{"compound": "ordered Ga₀.₇₅Al₀.₂₅As₀.₂₅P₀.₇₅", "space_group": "Pmm2, #25", "method": "r2SCAN", "mass density [g/cm^3]": 4.011, "mean nearest-neighbour distance [angstrom]": 2.373, "lattice parameter along the a axis [angstrom]": 3.896, "b-axis lattice constant [angstrom]": 7.795, "unit cell dimension c [angstrom]": 5.508, "mean distance d_avg of the 4 nearest atoms from the P site [angstrom]": 2.370}
{"compound": "MgPt₃S₈", "space_group": "R-3m, #166", "method": "r²SCAN+D3(BJ)", "mass density [g/cm^3]": 6.342, "mean nearest-neighbour distance [angstrom]": 2.394, "lattice parameter along the a axis [angstrom]": 7.112, "unit cell dimension c [angstrom]": 15.53, "mean distance d_avg of the 3 nearest atoms from the S site [angstrom]": 2.417}
{"compound": "Li2GaBS4", "space_group": "I-4", "method": "HSE06", "mass density [g/cm^3]": 2.662, "mean nearest-neighbour distance [angstrom]": 2.102, "lattice parameter along the a axis [angstrom]": 5.456, "unit cell dimension c [angstrom]": 9.330, "mean distance d_avg of the 4 nearest atoms from the Ga site [angstrom]": 2.286}
{"compound": "BiGaS₃", "space_group": "P2₁/m, #11", "method": "r2SCAN", "mass density [g/cm^3]": 4.688, "mean nearest-neighbour distance [angstrom]": 2.382, "lattice parameter along the a axis [angstrom]": 5.610, "b-axis lattice constant [angstrom]": 3.897, "unit cell dimension c [angstrom]": 12.31, "angle β between the conventional lattice vectors a and c [degrees]": 99.42}
{"compound": "AsC₂GaMo₄", "space_group": "P-6m2, #187", "method": "r2SCAN", "mass density [g/cm^3]": 8.584, "mean nearest-neighbour distance [angstrom]": 2.270, "lattice parameter along the a axis [angstrom]": 3.138, "unit cell dimension c [angstrom]": 12.54, "mean distance d_avg of the 3 nearest atoms from the Mo site [angstrom]": 2.125}
{"compound": "HfNiRuSc", "space_group": "F-43m, #216", "method": "r2SCAN", "mass density [g/cm^3]": 9.828, "mean nearest-neighbour distance [angstrom]": 2.760, "lattice parameter along the a axis [angstrom]": 6.374, "mean distance d_avg of the 8 nearest atoms from the Ni site [angstrom]": 2.760}
{"compound": "Ag₂CaGa₃", "space_group": "P6/mmm, #191", "method": "PBEsol", "mass density [g/cm^3]": 6.850, "mean nearest-neighbour distance [angstrom]": 2.773, "lattice parameter along the a axis [angstrom]": 5.447, "unit cell dimension c [angstrom]": 4.386, "mean distance d_avg of the 6 nearest atoms from the Ag site [angstrom]": 2.699}
{"compound": "B₄InP₅", "space_group": "R3m, #160", "method": "r2SCAN", "mass density [g/cm^3]": 3.625, "mean nearest-neighbour distance [angstrom]": 2.015, "lattice parameter along the a axis [angstrom]": 3.167, "unit cell dimension c [angstrom]": 49.51, "mean distance d_avg of the 4 nearest atoms from the In site [angstrom]": 3.041}
{"compound": "Nd2Ni2GeSi", "space_group": "P-6m2", "method": "PBEsol", "mass density [g/cm^3]": 7.418, "mean nearest-neighbour distance [angstrom]": 2.574}
{"compound": "LiCrO2", "space_group": "P2/c", "method": "PBEsol", "mass density [g/cm^3]": 4.459, "mean nearest-neighbour distance [angstrom]": 1.965, "lattice parameter along the a axis [angstrom]": 2.840, "b-axis lattice constant [angstrom]": 6.026, "unit cell dimension c [angstrom]": 4.819, "angle β between the conventional lattice vectors a and c [degrees]": 124.8}
{"compound": "Al₂MgTe₄", "space_group": "R-3m, #166", "method": "r²SCAN+D3(BJ)", "mass density [g/cm^3]": 4.532, "mean nearest-neighbour distance [angstrom]": 2.619, "lattice parameter along the a axis [angstrom]": 4.211, "unit cell dimension c [angstrom]": 42.13, "mean first-shell distance at the Te site [angstrom]": 2.654}
{"compound": "IrRu₃", "space_group": "P6₃/mmc, #194", "method": "r2SCAN", "mass density [g/cm^3]": 15.07, "mean nearest-neighbour distance [angstrom]": 2.654, "lattice parameter along the a axis [angstrom]": 5.420, "unit cell dimension c [angstrom]": 4.293, "mean distance d_avg of the 12 nearest atoms from the Ir site [angstrom]": 2.686}
{"compound": "Cu₃Ga₂Y", "space_group": "Cmmm, #65", "method": "r2SCAN", "mass density [g/cm^3]": 7.504, "mean nearest-neighbour distance [angstrom]": 2.581, "lattice parameter along the a axis [angstrom]": 5.193, "b-axis lattice constant [angstrom]": 8.727, "unit cell dimension c [angstrom]": 4.091, "mean distance d_avg of the 8 nearest atoms from the Ga site [angstrom]": 2.555}
{"compound": "PbS2", "space_group": "P63mc", "method": "r²SCAN+D3(BJ)", "mass density [g/cm^3]": 6.197, "mean nearest-neighbour distance [angstrom]": 2.683, "lattice parameter along the a axis [angstrom]": 3.821, "unit cell dimension c [angstrom]": 11.50, "mean distance d_avg of the 6 nearest atoms from the Pb site [angstrom]": 2.684}
{"compound": "CdPd", "space_group": "Pmma, #51", "method": "PBEsol", "mass density [g/cm^3]": 11.00, "mean nearest-neighbour distance [angstrom]": 2.777, "lattice parameter along the a axis [angstrom]": 4.676, "b-axis lattice constant [angstrom]": 3.013, "unit cell dimension c [angstrom]": 4.690, "mean distance d_avg of the 12 nearest atoms from the Cd site [angstrom]": 2.894}
{"compound": "yttrium disilicate", "space_group": "Fd-3m, #227", "method": "HSE06", "mass density [g/cm^3]": 5.209, "mean nearest-neighbour distance [angstrom]": 1.892, "lattice parameter along the a axis [angstrom]": 9.591, "mean distance d_avg of the 2 nearest atoms from the Y site [angstrom]": 2.077, "observed": "Y2Si2O7 (keiviite, monoclinic, thortveitite group, C2/m): density = 4.05 g/cm³"}